Si, B_Si–In_Si, charge -1, spin 1/2, about C3v symmetry, nucleus: Si with 1 B at 2.04 Å and 3 Si at 2.39 Å, 2.04 Å from the atom with the most spin, mean of 3 alike by PBEsol on HSE06 geometries → net spin on the atom (in its Voronoi cell) 0.017 electrons